First-principles data

Zn₂CdHgTe₄ (No. 115); DFT-r2SCAN (remark: without LO-TO splitting); highest phonon wavenumber at q = 0 (without LO–TO splitting) 184 cm^-1
ScCaKF₆ (No. 174); DFT-PBEsol (remark: without LO-TO splitting); highest phonon wavenumber at q = 0 (without LO–TO splitting) 432 cm^-1
MoZr₃N₄ (No. 25); DFT-PBEsol (remark: without LO-TO splitting); highest phonon wavenumber at q = 0 (without LO–TO splitting) 653 cm^-1
delta-AuSn (P63/mmc); PBEsol+SOC (remark: without LO-TO splitting); highest phonon wavenumber at q = 0 (without LO–TO splitting) 166 cm^-1
In2AlGa3P6 (P1); DFT-r2SCAN (remark: without LO-TO splitting); highest phonon wavenumber at q = 0 (without LO–TO splitting) 436 cm^-1
CuPd2In3 (P4/mmm); PET-MAD-S 1.6 (machine-learned potential) (remark: without LO-TO splitting); highest phonon wavenumber at q = 0 (without LO–TO splitting) 159 cm^-1
Au₂SbAsS₄ (No. 1), -3% biaxial strain in the (010) plane, other dimensions held; DFT-PBEsol (remark: without LO-TO splitting); highest phonon wavenumber at q = 0 (without LO–TO splitting) 415 cm^-1
Al₃Ti (No. 47); EAM (force field) (remark: doubtful: it relaxed to a cell whose proportions differ from the given one's by over 8%; without LO-TO splitting); highest phonon wavenumber at q = 0 (without LO–TO splitting) 285 cm^-1
TiAl₂MgO₆ (No. 146), -2.4% uniaxial strain along [0001]; DFT-HSE06 (remark: without LO-TO splitting); highest phonon wavenumber at q = 0 (without LO–TO splitting) 746 cm^-1
InPd₃Mg₂ (No. 166); MACE-MPA-0 (machine-learned potential) (remark: without LO-TO splitting); highest phonon wavenumber at q = 0 (without LO–TO splitting) 278 cm^-1
Cu₂Mg₂Ca₃As₄ (No. 164), on the lattice of Sr3Mg2Cu2As4; DFT-PBEsol (remark: without LO-TO splitting); highest phonon wavenumber at q = 0 (without LO–TO splitting) 277 cm^-1
YNbP2 (R-3m); DFT-HSE06 (remark: without LO-TO splitting); highest phonon wavenumber at q = 0 (without LO–TO splitting) 366 cm^-1
Mg₂C₃ (No. 12), +3% biaxial strain in the (100) plane, other dimensions held; DFT-PBEsol (remark: without LO-TO splitting); highest phonon wavenumber at q = 0 (without LO–TO splitting) 1676 cm^-1
In₂NiPd (No. 225); PET-OMat-S (machine-learned potential) (remark: without LO-TO splitting); highest phonon wavenumber at q = 0 (without LO–TO splitting) 146 cm^-1
gupeiite (Fe₃Si), -0.8% uniaxial strain along [001]; DFT-PBEsol (remark: without LO-TO splitting); highest phonon wavenumber at q = 0 (without LO–TO splitting) 351 cm^-1
InGaSTe (P-3m1), -1.5% biaxial strain in the (0001) plane, other dimensions held; r2SCAN+D3(BJ) (remark: doubtful: differences from other cells or methods may come from unequal k-meshes, smearings or other settings; without LO-TO splitting); highest phonon wavenumber at q = 0 (without LO–TO splitting) 290 cm^-1